{"compound": "amorphous Ga2O3", "system": "Ga atom (neighbours O at 1.82, 1.89, 1.95, 2.04 and 2.04 Å; nearest metal Ga at 3.11 Å; 2.0 Å from the defect) at an O vacancy (charge +2; the missing O was bonded to 3 Ga; nearest metals Ga at 1.7 Å, Ga at 2.0 Å, Ga at 2.0 Å, Ga at 3.0 Å and Ga at 3.5 Å)", "method": "LAK on r²SCAN geometries", "remark": "such values missed their lab check; a learned potential made the glass; includes a lasting rearrangement of the glass; the sign means little, as η is near 1", "C_Q (e²qQ/h) of ⁷¹Ga [MHz]": -9.6, "quadrupole asymmetry parameter η": 0.97}
{"compound": "amorphous In-Ga mixed oxide with a molar In-to-Ga ratio of 1:5", "system": "Ga atom (bonded to 4 O at 1.84 to 1.89 Å), non-defective cell, melt-quench realization 2", "method": "HSE06 on r²SCAN geometries", "remark": "such values missed their lab check; a learned potential made the glass", "C_Q (e²qQ/h) of ⁷¹Ga [MHz]": -14.7}
{"compound": "amorphous Ga-Zn oxide (Ga:Zn = 1:5)", "system": "Ga atom (bonded to 4 O; 3.52 Å from the defect) at an O vacancy holding two H (charge 0; as two H on metals; the missing O was bonded to 4 Zn; nearest metals Zn at 1.7 Å, Zn at 1.8 Å, Zn at 2.8 Å, Zn at 2.9 Å and Zn at 3.7 Å)", "method": "HSE06 on r²SCAN geometries", "remark": "such values missed their lab check; a learned potential made the glass; the sign means little, as η is near 1", "C_Q (e²qQ/h) of ⁷¹Ga [MHz]": -13.2}
{"compound": "amorphous indium gallium zinc oxide with an atomic ratio of In:Ga:Zn = 1:1:2", "system": "Ga atom (bonded to 4 O at 1.83 to 1.90 Å) (the higher in coupling of 2 such), non-defective cell, melt-quench realization 5", "method": "r²SCAN with semicore states", "remark": "such values missed their lab check; a learned potential made the glass; the sign means little, as η is near 1", "C_Q (e²qQ/h) of ⁷¹Ga [MHz]": 12.0}
{"compound": "amorphous indium gallium zinc oxide with an atomic ratio of In:Ga:Zn = 1:2:1", "system": "Ga atom (bonded to 4 O; 2.49 Å from the defect) at interstitial H (charge +1; as a hydroxyl; nearest metals Zn at 2.3 Å, Ga at 2.5 Å, In at 2.7 Å, Zn at 2.8 Å and Ga at 3.0 Å)", "method": "DFT (r2SCAN)", "remark": "such values missed their lab check; a learned potential made the glass; includes a lasting rearrangement of the glass", "C_Q (e²qQ/h) of ⁷¹Ga [MHz]": 19.7, "quadrupole asymmetry parameter η": 0.63}
{"compound": "amorphous indium gallium zinc oxide with an atomic ratio of In:Ga:Zn = 1:3:6", "system": "Ga atom (with a share of the trapped electrons; neighbours O at 1.87, 1.92 and 1.92 Å; nearest metal Zn at 2.56 Å; 1.68 Å from the defect) at an O vacancy (charge 0; the missing O was bonded to 1 In, 1 Ga and 2 Zn; nearest metals Ga at 1.7 Å, Zn at 1.7 Å, Zn at 1.9 Å, In at 2.8 Å and Ga at 3.5 Å)", "method": "LAK on r²SCAN geometries", "remark": "such values missed their lab check; a learned potential made the glass; the sign means little, as η is near 1", "C_Q (e²qQ/h) of ⁷¹Ga [MHz]": -19.0, "quadrupole asymmetry parameter η": 0.97}
{"compound": "amorphous indium gallium zinc oxide with an atomic ratio of In:Ga:Zn = 1:4:1", "system": "Ga atom (bonded to 4 O; 3.21 Å from the defect) at an O vacancy holding two H (charge 0; as two H on metals; the missing O was bonded to 1 In and 2 Ga; nearest metals Ga at 2.1 Å, Ga at 2.4 Å, In at 2.5 Å, Ga at 2.9 Å and Ga at 3.3 Å)", "method": "HSE06 on r²SCAN geometries", "remark": "such values missed their lab check; a learned potential made the glass", "C_Q (e²qQ/h) of ⁷¹Ga [MHz]": 17.3}
{"compound": "amorphous In-Ga-Zn oxide (In:Ga:Zn = 4:2:3)", "system": "Ga atom (bonded to 4 O at 1.82 to 1.90 Å), defect-free, quenched sample 6", "method": "DFT (r2SCAN)", "remark": "such values missed their lab check; a learned potential made the glass; the sign means little, as η is near 1", "C_Q (e²qQ/h) of ⁷¹Ga [MHz]": -12.5, "quadrupole asymmetry parameter η": 0.91}
{"compound": "amorphous In-Ga mixed oxide with a molar In-to-Ga ratio of 1:1", "system": "Ga atom (bonded to 4 O; 3.54 Å from the defect) at interstitial H (charge +1; as a hydroxyl; nearest metals Ga at 2.4 Å, In at 2.6 Å, Ga at 2.9 Å, In at 3.0 Å and In at 3.2 Å)", "method": "HSE06 on r²SCAN geometries", "remark": "such values missed their lab check; a learned potential made the glass", "C_Q (e²qQ/h) of ⁷¹Ga [MHz]": -12.3}
{"compound": "amorphous Ga-Zn mixed oxide with a molar Ga-to-Zn ratio of 5:1", "system": "Ga atom (bonded to 4 O; 2.66 Å from the defect) at interstitial H (charge -1; as a hydroxyl; nearest metals Ga at 2.3 Å, Zn at 2.4 Å, Ga at 2.5 Å, Ga at 2.6 Å and Ga at 2.7 Å)", "method": "LAK on r²SCAN geometries", "remark": "such values missed their lab check; a learned potential made the glass; metals trap two of the electrons, and in HSE06 such forms are almost never as stable as charge +1; includes a lasting rearrangement of the glass; the sign means little, as η is near 1", "C_Q (e²qQ/h) of ⁷¹Ga [MHz]": 9.2}
{"compound": "amorphous-phase InGaZnO4", "system": "Ga atom (bonded to 4 O; 2.65 Å from the defect) at an O vacancy (charge 0; the missing O was bonded to 1 In, 1 Ga and 2 Zn; nearest metals In at 1.7 Å, Zn at 1.9 Å, Zn at 2.1 Å, Ga at 2.6 Å and In at 3.3 Å)", "method": "LAK on r²SCAN geometries", "remark": "such values missed their lab check; a learned potential made the glass; the sign means little, as η is near 1", "C_Q (e²qQ/h) of ⁷¹Ga [MHz]": 22.8}
{"compound": "amorphous In-Ga-Zn oxide (In:Ga:Zn = 3:1:1)", "system": "Ga atom (bonded to 5 O; 2.72 Å from the defect) at interstitial H (charge +1; as a hydroxyl; nearest metals In at 2.6 Å, Zn at 2.7 Å, In at 2.7 Å, Ga at 2.7 Å and In at 2.8 Å)", "method": "HSE06 on r²SCAN geometries", "remark": "such values missed their lab check; a learned potential made the glass", "C_Q (e²qQ/h) of ⁷¹Ga [MHz]": -16.8}
{"compound": "amorphous indium gallium zinc oxide with an atomic ratio of In:Ga:Zn = 1:3:2", "system": "Ga atom (bonded to 4 O at 1.84 to 1.94 Å), non-defective cell, melt-quench realization 3", "method": "r²SCAN with semicore states", "remark": "such values missed their lab check; a learned potential made the glass", "C_Q (e²qQ/h) of ⁷¹Ga [MHz]": 35.9}
{"compound": "amorphous indium gallium zinc oxide with an atomic ratio of In:Ga:Zn = 10:1:1", "system": "Ga atom (bonded to 4 O; 3.38 Å from the defect) at an O vacancy holding two H (charge 0; as two H on metals; the missing O was bonded to 3 In; nearest metals In at 1.7 Å, In at 2.3 Å, In at 2.3 Å, In at 3.1 Å and In at 3.6 Å)", "method": "DFT (r2SCAN)", "remark": "such values missed their lab check; a learned potential made the glass", "C_Q (e²qQ/h) of ⁷¹Ga [MHz]": -10.1, "quadrupole asymmetry parameter η": 0.29}
{"compound": "amorphous indium gallium zinc oxide with an atomic ratio of In:Ga:Zn = 5:1:3", "system": "Ga atom (bonded to 6 O at 1.94 to 2.20 Å), non-defective cell, melt-quench realization 4", "method": "HSE06 on r²SCAN geometries", "remark": "such values missed their lab check; a learned potential made the glass", "C_Q (e²qQ/h) of ⁷¹Ga [MHz]": 15.2}
{"compound": "amorphous In-Ga-Zn oxide (In:Ga:Zn = 2:1:2)", "system": "Ga atom (bonded to 5 O at 1.88 to 2.11 Å), defect-free, quenched sample 3", "method": "DFT (r2SCAN)", "remark": "such values missed their lab check; a learned potential made the glass; the sign means little, as η is near 1", "C_Q (e²qQ/h) of ⁷¹Ga [MHz]": -3.6, "quadrupole asymmetry parameter η": 0.93}